Computed values

Calculations on Au2CuAgGe8P8 (#3) with DFT (r2SCAN) (remark: doubtful: the cell and its end members may not have kept one structure) yield an energy of mixing ΔE_mix (reference states: AuAgGe4P4 and AuCuGe4P4, both in space group P2/c) of 1.250 meV per atom.